First-principles data

According to r2SCAN meta-GGA, Sn2SiGeN4 (space group Cm) has an electron effective mass m* of 0.29 mₑ.
According to HISS, a Rb2TeO2F4(110) slab (space group No. 12) (15.6 Å slab) has a computed bandgap of 6.23 eV.
According to PBEsol+DMFT, a (10-10)-oriented surface of Ti-Nb-Fe compound TiNbFe4 (space group No. 164) (4.0 Å slab) has a maximum PM-phase persistent d-shell moment of 1.522 μB, a largest instantaneous d-shell magnetic moment of 2.263 μB and a quasiparticle mass renormalization of 2.340.
According to HSE06 hybrid DFT, a (110)-oriented surface of Nb-Ni-Al compound NbNiAl2 (space group No. 123) (4.0 Å slab) has a computed bandgap of 0.00 eV.
At the r2SCAN meta-GGA level, the V-W-Fe compound V2WFe (space group No. 225) shows a mean density of states in a window of roughly ±0.2 eV centred on E_F of 0.392 states/eV per atom and an avg. Fermi velocity v_F of 2.880 10⁵ m/s.
According to DFT-LDA, Hf_Ta in wolframite-type ScTaO4 (space group No. 13) (1 of 4 replaced) has a net spin magnetisation per cell of 0.982 μB and a largest local magnetic moment (spin contribution) of 0.134 μB.
At the MACE-MPA-0 (machine-learned potential) level, the Ir-Rh-Ni-Al compound IrRh2NiAl4 (space group No. 166) shows a formation energy from the elements of -0.93 eV/atom.
According to DFT (PBEsol), H_i^0 in SrFeCr2O8 (strontium iron chromium oxide) (space group No. 164) (36-atom supercell, referenced to the pure elements) (remark: doubtful) has a defect formation energy of -0.38 eV.
At the HSE06+D3 level, Hf2S3Se (space group Pm) shows an average spacing between adjacent layers of 6.122 Å.
At the HSE06 hybrid DFT level, V_Se^0 (site 2 of 3) in a sheet of ordered HfS0.5Se1.5 (simulation box of 36 atoms) shows an ionisation energy of 4.75 eV.
According to HSE06 hybrid DFT, the Sc-Cu compound Sc5Cu2 (space group No. 15) has a mean density of states in a window of roughly ±0.4 eV centred on E_F of 0.643 states/eV per atom.
According to r2SCAN+rVV10, a (100)-oriented surface of Ti-Ga compound Ti3Ga (space group No. 59) (4.6 Å slab) has a WF of 4.51 eV.
According to DFT (PBEsol), a (110)-oriented surface of V-Ir-In compound VIr3In2 (space group No. 123) (6.2 Å slab) has a WF of 4.64 eV.
According to r2SCAN meta-GGA, Ir_Cu in stannite-type Cu2ZnGeS4 (1 of 8 replaced) has a substitution energy E_sub of 2.84 eV.
According to DFT (PBEsol), Cu_Sn^0 (3-fold site) in Zr-Cu-Sn compound ZrCuSn (space group No. 157) (simulation box of 27 atoms) has a mean density of states in a window of roughly ±0.4 eV centred on E_F of 0.507 states/eV per atom.
According to r2SCAN meta-GGA, Co substituting for Zr in BaZrO3 (space group I4/mcm) (1 in 6) has a substitution energy E_sub of 9.38 eV.
At the r2SCAN+D4 level, a Ca4O3F2(001) slab (space group No. 12) (14.3 Å slab) shows an electron affinity of 0.82 eV.
At the HSE06+D3(BJ) level, In_Ga^0 (site 1 of 3) in In3Ga3Se5Te (space group No. 156) (48-atom supercell, referenced to the pure elements) (remark: doubtful: it includes the strain energy of another functional's geometry) shows a defect formation energy of 0.18 eV.
At the mTASK level, Ga_Ni in wolframite-type NiMoO4 (space group No. 13) (1 of 4 replaced) (remark: not the ground state) shows a net spin magnetisation per cell of 5 μB and a largest local magnetic moment (spin contribution) of 1.669 μB.
According to rMS-RPBEl, a (010)-oriented surface of Sr-La-Ga compound SrLaGa2 (space group No. 11) (10.8 Å slab) (remark: doubtful: it includes the strain energy of another functional's geometry) has a specific surface energy of 0.79 J/m².
At the DFT (PBEsol) level, a (10-10)-oriented surface of La-Zn-Bi compound La6ZnBi2 (space group No. 189) (15.0 Å slab) shows a WF of 2.93 eV.
At the r2SCAN meta-GGA level, a freestanding sheet of Pd5SnSe2 (palladium tin selenide) shows a cell parameter a of 4.010 Å and a thickness between the outermost atoms of 6.934 Å.
According to DFT (PBEsol), the (110) surface of Pt3AuZn2 (space group P4/mmm) (4.0 Å film) has a specific surface energy of 1.77 J/m².
According to HSE06 hybrid DFT, a CdZn2STe2(100) slab (space group No. 119) (6.3 Å slab) has a specific surface energy of 0.28 J/m².
At the HISS level, Mn_B^0 (next to 2 B, 2 Co, 4 Fe and 2 Mn) in MnFe6CoB4 (manganese iron cobalt boride) (space group No. 35) (simulation box of 36 atoms) shows a mean density of states in a window of roughly ±0.4 eV centred on E_F of 0.229 states/eV per atom, a DOS spin polarization near E_F of -14.06 %, a net spin magnetisation per cell of 62.58 μB and a largest local magnetic moment (spin contribution) of 3.408 μB.
According to DFT (PBEsol), O substituting for S (next to 1 Mn and 2 Nb) in a sheet of NbMn2S6 (1 in 18) (remark: doubtful) has a net spin magnetisation per cell of 14.91 μB.
According to DFT-LDA, the (110) surface of PbCO2Cl (space group C2/m) (12.4 Å film) has a computed direct gap E_g,dir of 3.210 eV.
At the r2SCAN+D3(BJ) level, WVS3Se (space group P3m1) shows a cell parameter a of 3.202 Å and a lattice parameter c of 24.75 Å.
According to r2SCAN meta-GGA, ordered BeZn2Se0.5Te2.5 (space group No. 8) has a computed maximum bandgap in the neighbourhood of the Fermi energy of 1.900 eV and a computed E_gap (HOMO-LUMO) of 1.900 eV.
At the HSE06 hybrid DFT level, Sr_Zr in Co2ZrSi2 (cobalt zirconium silicide) (space group No. 139) (1 of 5 replaced) shows a mean density of states in a window of roughly ±0.4 eV centred on E_F of 0.279 states/eV per atom.
According to r2SCAN meta-GGA, the Mg-Ga-Al compound MgGa2Al2 (space group No. 139) has a V/N of 18.6 A^3/atom.
According to PET-OMat-S (machine-learned potential), a neutral Co vacancy (6-fold site) in Ti4Co7Ge6 (space group Im-3m) (34-atom cell, from the pure elements) has a defect formation energy of 1.48 eV.